HfS3SeSn, nanosheet
functional: SCAN
electron affinity: 6.3 eV